Simulation summary

- Sc4NiCu2Ga (space group R-3m), neutral Ga vacancy, 32-atom cell: r2SCAN+rVV10 density of states within about 0.4 eV of the Fermi energy 0.652 states/eV per atom
- AgAu4In (space group C2/m): WC density of states within about 0.4 eV of the Fermi energy 0.294 states/eV per atom
- Ba2HfO6Y (space group Fm-3m), neutral missing O atom, 40-atom supercell: r2SCAN meta-GGA density of states within about 0.4 eV of the Fermi energy 0.618 states/eV per atom
- CoRuSc6 (space group I4/mmm), neutral missing Sc atom (4-fold site), 32-atom supercell: GGA-PBEsol density of states within about 0.4 eV of the Fermi energy 1.229 states/eV per atom, spin polarisation near the Fermi level 3.05 %, largest single-site spin moment (m_max) 0.237 μB
- BaCaSb (space group P4/nmm), neutral missing Sb atom, 24-atom supercell: r2SCAN+SOC density of states within about 0.4 eV of the Fermi energy 1.141 states/eV per atom
- M-type hexaferrite Fe12O19Sr: BLYP density of states within about 0.4 eV of the Fermi energy 0.766 states/eV per atom, spin polarisation near the Fermi level -82.15 %, largest single-site spin moment (m_max) 3.514 μB
- C6Nb2Ta3Ti (space group P-1): DFT-LDA density of states within about 0.4 eV of the Fermi energy 0.340 states/eV per atom
- ordered In2S1.5SeTe0.5 (space group Cm), As at the Se position (site 1 of 2), substituted fraction x = 1/6: r2SCAN+D3(BJ) density of states within about 0.4 eV of the Fermi energy 0.256 states/eV per atom
- InPd6Sb (space group P4/mmm): HSE06 hybrid DFT density of states within about 0.4 eV of the Fermi energy 0.234 states/eV per atom
- AlCuMg3Y3Zn (space group P-6), Lu at the Y position, substituted fraction x = 1/9: optB86b-vdW density of states within about 0.4 eV of the Fermi energy 0.772 states/eV per atom
- Mg9Si5 (space group P63/m), Bi substituting for Mg (11-fold site), 1 in 18: r2SCAN meta-GGA density of states within about 0.4 eV of the Fermi energy 0.154 states/eV per atom
- Ge2MnSc2 (space group P4/mbm): HSE06 hybrid DFT (remark: not the ground state) density of states within about 0.4 eV of the Fermi energy 0.365 states/eV per atom, spin polarisation near the Fermi level -15.19 %, largest single-site spin moment (m_max) 4.356 μB